Longitudinal speed of sound, by material and method

jadeite (NaAlSi2O6) (C2/c): calculated: r2SCAN 8.78 km/s | expt.: 8.7 km/s (jadeite)
orthorhombic GdAlO3: calculated: r2SCAN 7.02 km/s | expt.: 6.75 km/s (perovskite structure, polycrystal)
perovskite YFeO3: calculated: r²SCAN+U 7.45 km/s | expt.: 6.9 km/s (single crystal)
hcp Tb (P63/mmc): calculated: r2SCAN 3.07 km/s | expt.: 2920 m/s, or 2.92 km/s (293 K)